Within r²SCAN+rVV10, AsOBr in C2 is found to have an enthalpy of formation of -0.93 eV per atom. LaB3C3 in Amm2 was studied in DFT-r2SCAN, where its enthalpy of formation equals -0.23 eV per atom.